Simulation summary

Crystal  Symmetry  Theory  Remark  Magnetic moment per atom [μ_B/atom]
InGa2N3  Cmc21  HSE06 hybrid DFT  -  0.0
WMo3Re4  C2  r2SCAN meta-GGA  -  0.0
DyCuIn  P-62m  r2SCAN meta-GGA  4f moments left out  0.0
MgZr5Sb2  P-4m2  r2SCAN+rVV10  -  0.0